DFT-HSE06 predicts that an N vacancy with added O near the interface of Si3N4 on the polar faces of GaN (1.4 Å into the GaN from interface 1, the Ga face, (0001), of GaN against Si3N4) (remark: one site in one model) has a net spin moment of the cell at charge +1 of 0.00 Bohr magnetons, a shortest bond distance from the O atom, to a neighbouring Ga, charge state +1 of 1.988 Å and an intrinsic atomic orbital (IAO) partial charge of O in charge state +1 of -0.71 e. DFT-r2SCAN predicts that an In atom (neighbours O at 2.08, 2.11, 2.12, 2.12 and 2.15 Å; nearest metal Zn at 3.05 Å; 4.89 Å from the defect) at an O vacancy holding one H (charge 0; as H on metal; the missing O was bonded to 1 In, 1 Ga and 1 Zn; nearest metals Ga at 1.7 Å, Zn at 2.2 Å, In at 2.6 Å, Zn at 3.1 Å and Zn at 3.5 Å) in low-density a-InGaZnO₄ (ρ = 5.53 g/cm³) (remark: not checked against measurements; a learned potential made the glass; this method's Ga and In couplings were 30 to 70% too small in two measured radicals; the isotropic part lacks core polarization; this form is never the stable one in HSE06) has an isotropic ¹¹⁵In HFCC of 45.7 MHz, an A_min(¹¹⁵In) (hyperfine principal value of smallest magnitude) of 44.3 MHz, an intermediate-magnitude principal value of the ¹¹⁵In hyperfine tensor of 44.8 MHz and a largest-magnitude eigenvalue of the In-115 hyperfine matrix of 48.0 MHz. HSE06-D3(BJ)//r2SCAN+rVV10 predicts that the reaction Si(SiH3)4(g) → Si(SiH3)3* + SiH3* (dissociative adsorption) at the two atoms of one dimer (bare Ge and bare Ge) on otherwise H-covered Ge(001) with a (2×1) reconstruction (2.56 nm² cell) (remark: not checked against measurements) has a reactant adsorption energy (negative if bound) of -0.86 eV and an energy of reaction, from isolated reactants to product of -2.66 eV. BEEF-vdW on rev-vdW-DF2 geometries gives an ordered monolayer of the sulfonic acid C8H18O3S (R-SO3H → RSO3* + H*, R = octyl, H* on a surface anion) on bare RuO2(110) (2.55 molecules per nm², 1 per cell) (remark: this kind of calculation missed its lab check; r2SCAN+rVV10's magnetism here may be an artefact; such changes were mostly too negative; without spin, though the layer may be magnetic) a coating-induced work function change of -0.98 eV. r2SCAN ΔSCF on r2SCAN+rVV10 geometries predicts that a C atom (bonded to 3 H and N; C-N 1.49 Å; one of 8 alike) of intact adsorbed Ta(NMe2)5 on adsorbate-free CoSi₂(111) cut to expose an intact Si-Co-Si sandwich layer (coverage 0.91 per nm²) (remark: not checked against measurements; at best metastable, as a reacted form is lower) has a C 1s XPS chemical shift vs. C bonded to 3 H and N in gas-phase Ta[N(CH3)2]5 (adsorbate-free surface work function added) of -0.15 eV. optB88-vdW//rev-vdW-DF2 predicts that *HCHO → *HCO + *H over Rh(100) (remark: the same calculation in rev-vdW-DF2 missed its lab check) has a reaction barrier measured from the adsorbed reactant of 0.13 eV and an E_TS − E(gas-phase reactant) of -1.31 eV. RPBE on rescaled rev-vdW-DF2 geometries predicts that the Si-terminated (021) surface of C49-TiSi₂ containing one Zn-on-Ti point defect at a depth of 1.3 Å (axes a < c < b, Zn relaxes off the site) (remark: the same calculation in rev-vdW-DF2 missed its lab check on pure metals; the real surface would probably be partly covered by its own adatoms) has a substitutional formation energy E_form (Zn supplied by solid zinc, Ti removed to solid titanium) of 2.27 eV. r2SCAN on r2SCAN+rVV10 geometries predicts that a C atom (bonded to 3 H and C; C-C 1.48 Å) of intact adsorbed acetylacetone (enol) on AlN(0001) with a 3:4 ratio of adsorbed F to top-layer Al (coverage 1.00 per nm²) (remark: the slab has an unscreened polarization field; a bond of the surface opens) has a net Bader charge of the carbon atom in the ground state of 0.04 e, a Bader charge on C in the core-hole state, including the charge of the hole of -1.14 e and an increase in the adsorbate's Bader electron population with the core hole (an overestimate of the charge transfer) of 0.10. r2SCAN molecular dynamics gives one impact of a neutral 50 eV Ar atom on Si(111)–CH₃ (incident along the normal, on a line that passes 1.03 Å from H 2.3 Å above the top and 1.30 Å from H 2.3 Å above the top, slab at 0 K) (remark: the slab is thin for this impact; one trajectory, not a mean) a max. Ar depth relative to the highest host atom (positive below, negative above) of 4.80 Å. optB88-vdW//rev-vdW-DF2 gives the reaction IrCp(CO)2* → Ir(cyclo[CCHCHCHCH])(CO)2* + H* on Ir(111) precovered with 5.6 CO per nm² (1.61 nm² cell) (remark: the same calculation in rev-vdW-DF2 missed its lab check on clean surfaces' barriers; an adsorbate's ring lies on the surface, and has nearly left its metal) a reaction barrier measured from the adsorbed reactant of 0.75 eV. DFT-r2SCAN predicts that N incorporated on the O sublattice complexed with P incorporated on the Ge sublattice in hexagonal germanium dioxide (charge 0, C1 symmetry, local vibrational mode: the 4th highest of 7, in a phonon gap) has a tilt of the defect P atom's oscillation direction away from the c-axis of 50 deg. DFT-PBEsol predicts that Si migration by the interstitial mechanism in BN [F-43m] (path: the lowest for long-range travel, charge 0) (remark: not checked against measurements) has a migration barrier E_m of 5.29 eV, a migration volume (positive if pressure raises the barrier) of 2.5 Å³, a rate of change of the diffusion barrier with equibiaxial tensile strain in the (001) plane, lowest value over orientations of -126 meV/%, a strain derivative of the migration barrier for biaxial strain in the (001) plane (tensile positive), maximum over orientations of -76 meV/%, a smallest signed change in migration barrier per unit tensile strain over all orientations, uniaxial stress along [110] of -457 meV/% and an upper limit over orientations of the slope of hopping barrier versus tensile strain, uniaxial loading along [110] of 330 meV/%.